B2GP-PLYP-D3(BJ)//ωB97X-D3(BJ) predicts that the gas-phase dissociative electron attachment e⁻ + SiCl2(OH) → SiCl(OH) + Cl⁻ (remark: not checked against measurements) has a thermodynamic threshold (T = 0 K) of -0.81 eV.
B2GP-PLYP-D3(BJ)//ωB97X-D3(BJ) predicts that the gas-phase dissociative ionization e⁻ + SnF4(PH3) → SnF3(PH3) + F⁺ + 2 e⁻ (remark: not checked against measurements) has a thermodynamic threshold (T = 0 K) of 22.05 eV.
r2SCAN-D4//ωB97X-D3(BJ) predicts that the gas-phase dissociative electron attachment e⁻ + Ti(C5Me5)(OMe)3 → Ti(C5Me5)(OMe)2 + OCH3⁻ (remark: not checked against measurements) has a thermodynamic threshold (T = 0 K) of 2.34 eV.
r2SCAN-D4//ωB97X-D3(BJ) gives the reaction CF<sub>3</sub>CF<sub>2</sub>CHF<sub>2</sub>(g) + e⁻ → CHF<sub>2</sub>CF<sub>2</sub>(g) + CF<sub>3</sub>⁻(g) (parent molecule: 1,1,1,2,2,3,3-heptafluoropropane) (remark: not checked against measurements) a thermodynamic threshold (T = 0 K) of 2.13 eV.
B2GP-PLYP-D3(BJ)//ωB97X-D3(BJ) gives the gas-phase dissociative ionization e⁻ + TaEtCl2 → TaCl2⁺ + C2H5 + 2 e⁻ (remark: not checked against measurements; a ground state's spin is unsure) a thermodynamic threshold (T = 0 K) of 10.59 eV.
ωB97M-V//ωB97X-D3(BJ) gives the formation of the GeF(OH)⁺/OH⁻ ion pair in electron collisions with free GeF(OH)<sub>2</sub> molecules (remark: not checked against measurements) a thermodynamic threshold (T = 0 K) of 10.77 eV.
ωB97M-V//ωB97X-D3(BJ) gives the electron-impact fragmentation of BH<sub>2</sub>(OH<sub>2</sub>) gas into the cation BH(OH<sub>2</sub>)⁺ and the atomic anion H⁻ (remark: not checked against measurements; the neutral has a lower form) a thermodynamic threshold (T = 0 K) of 9.62 eV.
PBE0-D3(BJ)//ωB97X-D3(BJ) predicts that the electron-induced cleavage of a free RuCl2(CO) molecule into neutral RuCl2, the CO⁺ fragment ion and 2 outgoing electrons (remark: not checked against measurements) has a thermodynamic threshold (T = 0 K) of 15.43 eV.
r2SCAN-D4//ωB97X-D3(BJ) gives the gas-phase dissociative electron attachment e⁻ + HfCpH → HfH + Cp⁻ (remark: not checked against measurements; a ground state's spin is unsure; a structure keeps a stray imaginary mode) a thermodynamic threshold (T = 0 K) of 2.86 eV.
PBE0-D3(BJ)//ωB97X-D3(BJ) predicts that the gas-phase dissociative ionization e⁻ + InBr3(SMe2) → InBr2(SMe2)⁺ + Br + 2 e⁻ (remark: not checked against measurements) has a thermodynamic threshold (T = 0 K) of 10.03 eV.
r2SCAN-D4//ωB97X-D3(BJ) gives the gas-phase dissociative electron attachment e⁻ + ZnCl(NH2) → ZnCl⁻ + NH2 (remark: not checked against measurements) a thermodynamic threshold (T = 0 K) of 1.28 eV.
CCSD(T)//ωB97X-D3(BJ) predicts that the dissociative ionization channel Co(allyl)(g) + e⁻ → Co(g) + allyl⁺(g) + 2 e⁻ (remark: not checked against measurements) has a thermodynamic threshold (T = 0 K) of 10.26 eV.
CCSD(T)//ωB97X-D3(BJ) predicts that the gas-phase dissociative electron attachment e⁻ + RuF(CO) → Ru(CO) + F⁻ (remark: not checked against measurements) has a thermodynamic threshold (T = 0 K) of 1.05 eV.
ωB97M-V//ωB97X-D3(BJ) gives the gas-phase ion-pair formation e⁻ + SiOCl2 → SiOCl⁺ + Cl⁻ + e⁻ (remark: not checked against measurements) a thermodynamic threshold (T = 0 K) of 10.03 eV.
B2GP-PLYP-D3(BJ)//ωB97X-D3(BJ) predicts that the reaction CF<sub>3</sub>OCF<sub>3</sub>(g) + e⁻ → CF<sub>3</sub>O(g) + CF<sub>3</sub>⁻(g) (parent molecule: bis(trifluoromethyl) ether) (remark: not checked against measurements) has a thermodynamic threshold (T = 0 K) of 2.77 eV.
B2GP-PLYP-D3(BJ)//ωB97X-D3(BJ) predicts that the gas-phase dissociative ionization e⁻ + SnMe3(OH) → SnMe3 + OH⁺ + 2 e⁻ (remark: not checked against measurements) has a thermodynamic threshold (T = 0 K) of 17.00 eV.